When YVNi4 [F-43m] is calculated with PET-OMat-S (machine-learned potential) (remark: not the ground state), the G_VRH is 40.09 GPa, the Young's modulus (Voigt–Reuss–Hill average) is 109.1 GPa, the c11 is 183.8 GPa, the c12 is 103.5 GPa, the c44 is 40.07 GPa and the ν_H is 0.360.

We ran DFT (LDA) on Cd3Zn2Te5 [I-4m2] and found that its G_VRH is 16.53 GPa, its Young's modulus (Voigt–Reuss–Hill average) is 45.04 GPa, its c11 is 81.85 GPa, its c12 is 33.02 GPa and its c13 is 47.60 GPa.

We ran SevenNet-0 (machine-learned potential) on MoPdS4 [P21/c] and found that its G_VRH is 18.34 GPa, its Young's modulus (Voigt–Reuss–Hill average) is 51.54 GPa, its ν_H is 0.405, its isotropic aggregate V_P is 4.650 km/s, its polycrystalline transverse sound velocity is 1.855 km/s and its Debye temperature Θ_D from the average sound velocity is 242.5 K.

When Ti3Mo5 [Pbam] is calculated with PET-MAD-S 1.6 (machine-learned potential), the G_VRH is 63.45 GPa, the Young's modulus (Voigt–Reuss–Hill average) is 169.5 GPa, the ΔE (vs. Cmmm phase) is 40.66 meV per atom, the ν_H is 0.336, the isotropic aggregate V_P is 5.633 km/s and the polycrystalline transverse sound velocity is 2.802 km/s.